Calculated properties

DFT-r2SCAN predicts that SrMgAl (C2/m) has a nearest neighbours (Al–Al) of 2.67 Å, a nearest neighbours (Mg–Al) of 2.91 Å and a nearest neighbours (Sr–Al) of 3.45 Å.

DFT-r2SCAN gives Sc₄Cu₃Ga₁₆ (P4/mmm) a nearest neighbours (Cu–Ga) of 2.42 Å, a nearest neighbours (Ga–Ga) of 2.60 Å and a nearest neighbours (Sc–Ga) of 2.90 Å.

r2SCAN+rVV10 gives C₁₄H₁₁EuN₂O₁₁ (P1̄) a nearest neighbours (H–O) of 0.97 Å, a nearest neighbours (H–C) of 1.08 Å, a nearest neighbours (C–O) of 1.22 Å, a nearest neighbours (N–C) of 1.33 Å, a nearest neighbours (C–C) of 1.38 Å and a nearest neighbours (Eu–O) of 2.37 Å.

DFT-r2SCAN predicts that Cr₃Ir₂N (P4₁32) has a nearest neighbours (Cr–N) of 2.07 Å and a nearest neighbours (Ir–Ir) of 2.47 Å.

DFT-r2SCAN predicts that ZrMoZn₄ (F4̄3m) has a nearest neighbours (Zn–Zn) of 2.50 Å, a nearest neighbours (Mo–Zn) of 2.94 Å and a nearest neighbours (Zr–Zn) of 2.95 Å.

DFT-r2SCAN predicts that AgTa3O8 (Ibam) has a nearest neighbours (Ta–O) of 1.93 Å and a nearest neighbours (Ag–O) of 2.54 Å.

r2SCAN+rVV10 gives CsBiSnCl6 (P312) a nearest neighbours (Bi–Cl) of 2.72 Å, a nearest neighbours (Sn–Cl) of 2.84 Å and a nearest neighbours (Cs–Cl) of 3.43 Å.

r2SCAN+U predicts that Na₂NpSnO₆ (P2₁/c) has a nearest neighbours (Np–O) of 2.06 Å, a nearest neighbours (Sn–O) of 2.06 Å and a nearest neighbours (Na–O) of 2.36 Å.

r2SCAN+rVV10 predicts that Ho₂SiI₂ (R3̄m) has a nearest neighbours (Ho–Si) of 2.86 Å and a nearest neighbours (Ho–I) of 3.12 Å.

DFT-r2SCAN predicts that ZrTiCSe (P6₃mc) has a nearest neighbours (Ti–C) of 2.21 Å, a nearest neighbours (Zr–C) of 2.31 Å and a nearest neighbours (Ti–Se) of 2.65 Å.

DFT-r2SCAN gives Mg2Zr7 (P-31m) a nearest neighbours (Zr–Zr) of 3.13 Å and a nearest neighbours (Mg–Zr) of 3.22 Å.

DFT-r2SCAN gives K₂Li₃GaO₄ (P2₁/c) a nearest neighbours (Ga–O) of 1.85 Å, a nearest neighbours (Li–O) of 1.90 Å, a nearest neighbours (K–Li) of 2.70 Å and a nearest neighbours (K–O) of 2.70 Å.

DFT-r2SCAN predicts that Ti3MnB4 (Pmmm) has a nearest neighbours (B–B) of 1.76 Å, a nearest neighbours (Mn–B) of 2.29 Å and a nearest neighbours (Ti–B) of 2.34 Å.

r2SCAN+rVV10 gives K4Au2SbP (Amm2) a nearest neighbours (Au–P) of 2.39 Å, a nearest neighbours (Au–Sb) of 2.66 Å, a nearest neighbours (K–K) of 3.32 Å and a nearest neighbours (K–P) of 3.37 Å.

r2SCAN+rVV10 predicts that LiInSe₂ (Pna2₁) has a nearest neighbours (Li–Se) of 2.53 Å and a nearest neighbours (In–Se) of 2.58 Å.

r2SCAN+rVV10 gives C4H12N4O7Zn (P-1) a nearest neighbours (N–H) of 1.02 Å, a nearest neighbours (C–H) of 1.09 Å, a nearest neighbours (O–N) of 1.23 Å, a nearest neighbours (C–O) of 1.42 Å and a nearest neighbours (Zn–N) of 2.00 Å.

r2SCAN+rVV10 predicts that C₁₈H₂₄Au₂Cl₂N₈P₂ (P1̄) has a nearest neighbours (C–H) of 1.08 Å, a nearest neighbours (C–N) of 1.33 Å, a nearest neighbours (C–P) of 1.79 Å, a nearest neighbours (Au–P) of 2.23 Å and a nearest neighbours (Au–Cl) of 2.31 Å.

r2SCAN+U+rVV10 gives Sr₂CrO₃Br (P4/nmm) a nearest neighbours (Cr–O) of 1.88 Å, a nearest neighbours (Sr–O) of 2.42 Å and a nearest neighbours (Sr–Br) of 3.09 Å.

DFT-r2SCAN gives Sr₇In₃O₂ (Cmmm) a nearest neighbours (Sr–O) of 2.51 Å, a nearest neighbours (In–In) of 3.33 Å and a nearest neighbours (Sr–In) of 3.50 Å.

DFT-r2SCAN predicts that LiY₂NbO₆ (P2₁/c) has a nearest neighbours (Nb–O) of 1.98 Å, a nearest neighbours (Li–O) of 2.11 Å and a nearest neighbours (Y–O) of 2.22 Å.

DFT-r2SCAN gives La₂PtAu (Pmc2₁) a nearest neighbours (La–Pt) of 3.01 Å, a nearest neighbours (Pt–Au) of 3.07 Å and a nearest neighbours (La–Au) of 3.12 Å.

DFT-r2SCAN gives In₇Ga₃ (P1̄) a nearest neighbours (In–Ga) of 2.80 Å and a nearest neighbours (In–In) of 2.98 Å.

r2SCAN+rVV10 predicts that Li₂CeNdSe₄ (P2/m) has a nearest neighbours (Li–Se) of 2.87 Å, a nearest neighbours (Nd–Se) of 2.95 Å and a nearest neighbours (Ce–Se) of 2.96 Å.

DFT-r2SCAN predicts that Y₃Pd₄Si₄ (Immm) has a nearest neighbours (Si–Si) of 2.52 Å, a nearest neighbours (Pd–Si) of 2.53 Å and a nearest neighbours (Y–Si) of 2.96 Å.